{"formula": "BiSb₃Te₂Se₄", "case": "2D sheet", "xc": "PET-OMAD-S (machine-learned potential)", "ΔEf [eV per atom]": -0.21}
{"formula": "MoReO₆", "sg": "#99", "xc": "PBEsol", "lattice parameter a [Å]": 5.328, "unit cell dimension c [Å]": 3.806}
{"formula": "fcc La", "xc": "LDA", "density of states within about 0.4 eV of the Fermi energy [states/eV per atom]": 1.754}
{"formula": "(001) tetragonal ReCsO₄ surface", "sg": "#141", "case": "d_slab = 7.3 Å", "xc": "PBEsol", "ionisation energy [eV]": 7.38}
{"formula": "Mo₃PtTe₂Se₆", "sg": "#6", "xc": "PBE", "density of states within about 0.4 eV of the Fermi energy [states/eV per atom]": 0.318}
{"formula": "1T-VTe₂", "case": "2D sheet, 1 ML", "xc": "MACE-MPA-0 (machine-learned potential)", "remark": "doubtful: it includes the strain energy of another functional's geometry", "ΔEf [eV per atom]": -0.34}
{"formula": "YKO₂", "sg": "#166", "xc": "PBEsol", "maximum zone-centre phonon frequency ω_max of the modelled cell [cm-1]": 496.9}
{"formula": "Sn₃MgO₄", "sg": "#107", "case": "2D sheet, 2-layer stack", "xc": "PBE0@PBE", "remark": "doubtful", "electron affinity χ [eV]": 3.18}
{"formula": "(0001) In₃Ni₂ surface", "sg": "#164", "case": "d_slab = 15.8 Å", "xc": "LDA", "workfunction [eV]": 4.47}
{"formula": "AlGaP₂", "sg": "#8", "case": "Ni_Al (site 1 of 2), 12.5% Ni doping", "xc": "PBE", "remark": "doubtful: the moment doesn't fit the electron count, so bands are partly filled on this k-mesh", "total spin moment ms of the cell [Bohr magnetons]": 2.247, "maximum local spin moment [Bohr magnetons]": 0.858}
{"formula": "(010) B27 TiSi surface", "case": "d_slab = 7.3 Å", "xc": "PBE", "workfunction [eV]": 3.95}
{"formula": "Ni₂PtFe", "sg": "#47", "xc": "PBE", "density of states within about 0.2 eV of the Fermi energy [states/eV per atom]": 1.068, "mean magnitude of the group velocity on the Fermi surface [10⁵ m/s]": 2.599, "spin polarization ratio near the Fermi energy [%]": -60.51, "polycrystalline shear modulus in the Voigt-Reuss-Hill approximation [GPa]": 75.81, "VRH Young's modulus [GPa]": 202.0, "maximum local spin moment [Bohr magnetons]": 2.906}